Simulation summary

In monomer at a close-packed step on Al(100)
functional: transition-state theory on RPBE with r2SCAN+rVV10's prefactor
remark: the same calculation in r2SCAN+rVV10 missed its lab check on barriers
single-path hop rate of a step-attached adatom along the step foot at 25 °C: 2.1e+10 s⁻¹
single-path hop rate of a step-attached adatom along the step foot at 100 °C: 5e+10 s⁻¹

Ag monomer at a close-packed step on Rh(100)
functional: transition-state theory on PBEsol
remark: the same calculation in r2SCAN+rVV10 missed its lab check on barriers
single-path hop rate of a step-attached adatom along the step foot at 25 °C: 6.8e+06 s⁻¹
single-path hop rate of a step-attached adatom along the step foot at 100 °C: 9.1e+07 s⁻¹
single-path hop rate of a step-attached adatom along the step foot at 250 °C: 1.8e+09 s⁻¹
single-path hop rate of a step-attached adatom along the step foot at 400 °C: 9e+09 s⁻¹